Computed values

Crystal  Space group  System  Theory  Result
tetragonal Cd$_2$ZnSe$_2$Te  I$\bar{4}$m2  -  PET-OMAD-S+D3(BJ) (machine-learned potential)  ω$_{max}$(Γ) of the simulation cell 205.0 cm⁻¹
trigonal GeSiCSn  P3m1  at 5 gigapascals  r2SCAN  unit-cell parameter a 3.658 angstrom; lattice parameter c 6.096 angstrom; mass density 5.441 g/cm^3; mean nearest-neighbor separation 2.076 angstrom; shortest Si nearest-neighbour distance 1.887 angstrom; longest Si bond length in the first coordination shell 1.887 angstrom
YSeO  Cmce  -  r2SCAN+D3(BJ)  volume per atom 17.8 A^3/atom
Sc4B2SbTe  P-6m2  on the lattice of Sc4C2SbTe  PBEsol  mean nearest-neighbor separation 2.508 angstrom; average distance from the B site to its 6 nearest neighbors 2.380 angstrom
trigonal ZrWS$_3$Se  P3m1  -  optB88-vdW  volume per atom 21.2 A^3/atom
tetragonal HfZrRu$_2$Sb$_2$  P$\bar{4}$m2  uniaxial [110] strain of +2.4%  r2SCAN  mean lateral strain ε$_{lat}$ -0.764 %
tetragonal Rb$_2$AuF$_5$  P4/mmm  -  r2SCAN  mass density 4.683 g/cm^3; mean nearest-neighbor separation 2.252 angstrom; unit-cell parameter a 5.781 angstrom; average distance from the Au site to its 6 nearest neighbors 2.123 angstrom
GaB2P3  P3m1  at 16 GPa  r2SCAN  volume change -9.859 %